Simulation summary

Formula; Symmetry; Method; Remark; Result
W2B; I4/mcm; r2SCAN; -; compression modulus 349 GPa
Ho2O3; P-3m1; r²SCAN shifted to the HSE06 gap; 4f levels left out; "optical absorption edge at 1 μm⁻¹ (direct transitions only) 5.97 eV; theoretical onset energy in excess of the band gap Eg 0.14 eV; optical absorption edge at 10 μm⁻¹ (direct transitions only) 6.33 eV; α_dir(589 nm) 0.00 per μm; photovoltaic efficiency limit of a 0.5 μm film from direct optical transitions 0.0 %"
RhRu6Ta5; Immm; r2SCAN; -; "reflectivity for light of wavelength 450 nm 59 %; reflectivity for light of wavelength 550 nm 57 %; reflectivity for light of wavelength 633 nm 56 %; reflectivity for light of wavelength 650 nm 55 %"
Pt2S3; R-3m; HSE06; -; theoretical E_gap 0.00 eV
CoC4O4·4H2O; C2/c; r²SCAN+U+rVV10; -; "shortest H–O distance 0.97 Å; shortest C–O distance 1.25 Å; shortest Co–O distance 2.06 Å"
SrTiGe3; P63/mmc; r2SCAN; -; "electric field gradient Vzz at Sr 1.91 ×10²¹ V/m²; asymmetry parameter η of the Sr EFG tensor 0.00; Sr quadrupolar coupling magnitude 14.1 MHz; highest ν_NQR(Sr) 2.34 MHz; electric field gradient Vzz at Ti -1.80 ×10²¹ V/m²; asymmetry parameter η of the Ti EFG tensor 0.00"
Ca3PdIn3Sn2; P-62m; r2SCAN; -; average interband dielectric loss factor ε″ over the 800–2500 nm band 28
GaCoLa; Pnma; r2SCAN; -; electronic DOS at the Fermi energy 0.59 per eV per atom
Sn4PdCo; R-3m; r2SCAN; -; "wavelength of the dip in R(λ) 520 nm; reflectance at the dip 49 %"
CaHgGa2Cl8; R-3; r²SCAN+rVV10; -; "mercury 5d occupation number per atom 10; Hg 5d-band center vs. VBM (occupied states) -3.87 eV; gallium 4s occupation number per atom 0.8; Ga 4s-band center vs. VBM (occupied states) -9.82 eV; gallium 4p occupation number per atom 1.5; chlorine 3p occupation number per atom 5.5"
SrPt3Ge; Cmcm; r2SCAN; -; density of states at the Fermi energy including spin-orbit interaction 0.22 per eV per atom
Zn7Pd2Sc3; R-3m; r2SCAN; -; "Sc 3d partial density of states at the Fermi level per eV per Sc atom 1.38; Pd 4d partial density of states at the Fermi level per eV per Pd atom 0.21; Zn 3d partial density of states at the Fermi level per eV per Zn atom 0.014"